Within RPBE + harmonic transition-state theory on rescaled r2SCAN geometries and vibrations, S migration by the interstitial mechanism in Ta [P42/mnm] (in the fastest direction, along [001], under 1 bar each of H2S and H2, as if the solution stayed dilute and no compound formed) (remark: not checked against measurements) is found to have a log₁₀ of the permeability Φ (atoms m⁻¹ s⁻¹) at 100 °C of 6.1, a log₁₀ of the permeability Φ (atoms m⁻¹ s⁻¹) at 400 °C of 11.9 and a log₁₀ of the permeability Φ (atoms m⁻¹ s⁻¹) at 800 °C of 14.7.

Within rev-vdW-DF2, the reaction Ir(MeCp)(cod)* + O* → Ir(cyclo[C(CH2)CHCHCHCH])(cod)* + OH* on Ir(211) precovered with 7.7 O per nm² (1.82 nm² cell, cod: 1,5-cyclooctadiene) is found to have a C–H distance in the transition state, breaking bond of 1.35 Å, a length of the forming H-O bond in the transition state of 1.26 Å, a magnitude of the TS imaginary frequency with the slab atoms held fixed of 1317 cm-1, a total net Bader charge of the adsorbed species in the TS geometry of 0.29 e and a zero-point energy contribution to the forward activation barrier of -0.12 eV.

gaseous YI2 (name: yttrium diiodide) was studied in G0W0@ωB97X-D3(BJ)//ωB97X-D3(BJ) (remark: not checked against measurements), where its ionization energy of occupied level 1, counted from the highest, degenerate levels grouped equals 6.7 eV, its ionization energy of occupied level 2, counted from the highest, degenerate levels grouped equals 9.9 eV, its ionization energy of occupied level 3, counted from the highest, degenerate levels grouped equals 10.0 eV, its ionization energy of occupied level 4, counted from the highest, degenerate levels grouped equals 10.3 eV, its ionization energy of occupied level 5, counted from the highest, degenerate levels grouped equals 11.1 eV and its ionization energy of occupied level 6, counted from the highest, degenerate levels grouped equals 20.4 eV.

The band of the N-H stretch of hydrogen-bonded NH2 bonded to Si (the lower in wavenumber of 2 such; one mode per cell) at the reacting site before the step N-Hf(NH2)(NMe2)2* + NH3 → N-Hf(NH2)2(NMe2)* + HNMe2 (earlier: Hf(NMe2)4 binds at N-H and loses NMe2 as HNMe2, then NH3 replaces the grafted group's NMe2 with NH2, releasing HNMe2) on β-phase Si3N4 (0001) surface with areal densities of 6.0 NH2/nm² and 6.0 NH/nm² (1.5 nm² surface cell) was studied in r2SCAN+rVV10, where its average bond length for the stretching mode equals 1.024 Å, its k_∥ (Cartesian, interatomic, along the bond) equals 36.8 eV/Å² and its hydrogen-to-nitrogen distance in the hydrogen bond equals 2.08 Å.

a-In-Ga-Zn-O (In:Ga:Zn = 1:1:2) containing an H_i defect (structure 3, 162 atoms per cell) was studied in HSE06 (relaxed in HSE06) + transition-state theory with r2SCAN prefactors (remark: a learned potential made the glass; the activation energy is too high, to judge by measurements), where its activation energy for defect diffusion (charge +1, 100–400 °C) equals 0.91 eV and its log D_0 (base 10, D_0 in cm²/s) from the Arrhenius relation D = D_0 exp(-E_a/kT), q = +1, 100 to 400 °C equals -1.8.

Within rev-vdW-DF2//r2SCAN+rVV10, the removal of one surface atom as Au(g) on F-covered Au(100) at a coverage of 0.7 F atoms/nm², starting from the clean surface (1.34 nm² supercell) (remark: not checked against measurements; an upper bound) is found to have a removal energy of the most easily removed site found, with surface species providing any ligands of 3.79 eV.

Within PBEsol, the band of the symmetric C-H stretch of CH2 bonded to C and Mo (one mode per cell) at the reacting site after the step O-MoCl4* + AlEt3 → O-MoEtCl3* + AlEt2Cl (earlier: MoCl5 binds at O-H and loses Cl as HCl) on hydroxylated (101) face of α-cristobalite SiO2 with 4.9 OH nm⁻² present as single silanols (1.6 nm² surface cell) (remark: such values missed their lab check in r2SCAN+rVV10; another conformer than in r2SCAN+rVV10; the product may have lower forms) is found to have a harmonic frequency ω of 2946 cm-1.

Within binary-encounter-Bethe (BEB) theory on G0W0 levels//ωB97X-D3(BJ), gaseous AlMe2(nPr) (name: dimethyl(propyl)aluminium) (remark: this method missed its lab check) is found to have a peak value of the total electron ionisation cross-section Q_ion of 19.1 Å².

An O atom (bonded to 2 Ga and 1 Zn; 3.76 Å from the defect) at an O vacancy (charge +2; the missing O was bonded to 1 In, 2 Ga and 1 Zn; nearest metals In at 2.1 Å, Zn at 2.3 Å, Ga at 2.4 Å, Ga at 2.4 Å and In at 2.8 Å) in amorphous mixed oxide of indium, gallium and zinc in the atomic proportions 1:3:2 was studied in r²SCAN (remark: not checked against measurements; a learned potential made the glass; without the cell's charged background, about 0.2 eV higher per unit of positive charge; with the core hole its sign may differ), where its initial-state chemical shift of the O 1s binding energy from its mean in the defect-free film equals 0.43 eV and its defect-induced initial-state shift in the O 1s binding energy of the same atom equals 0.21 eV.

a single W adatom on Al(111) under 1.5% of biaxial compression was studied in transition-state theory on r2SCAN+rVV10 (remark: not checked against measurements; the adatom is metastable, as it's lower once it enters or rearranges the surface; the prefactor is assumed, and may be tenfold off), where its single-path hopping rate in the most favorable direction at 25 °C equals 5.6e+10 s⁻¹ and its single-path hopping rate in the most favorable direction at 100 °C equals 1.8e+11 s⁻¹.

Within HSE06, the oxygen vacancy with 2 added hydrogen atoms near the interface of SiO2 deposited on 4H-SiC(11-20) (within non-crystalline SiO2, 0.6 Å from interface no. 1) (remark: one site in one model; one charge is only metastable; the passivant doesn't stay bonded at the defect; a nearby site is lower; a lower state of another sort isn't counted; this method missed its lab check) is found to have a +4/+2 CTL referenced to the 4H-SiC VBM of -1.33 eV.

Within HSE06 on r2SCAN geometries, an O atom (bonded to 1 In and 2 Ga; to 2 In and 1 Ga without the defect; 3.62 Å from the defect) at an O vacancy with one H 2.2 Å away (charge -1; as H on metal; the missing O was bonded to 2 In and 1 Zn; the metals nearest to the vacant site are In at 1.6 Å, Zn at 1.7 Å, In at 2.4 Å, Ga at 3.3 Å and In at 3.5 Å) in amorphous In-Ga-Zn oxide (In:Ga:Zn = 3:1:1) (remark: such values missed their lab check; a learned potential made the glass; it may ionize in a larger cell; metals trap two of the electrons, and in HSE06 such forms are almost never as stable as charge +1) is found to have an electric quadrupole coupling constant C_Q of the O-17 nucleus of 3.49 MHz.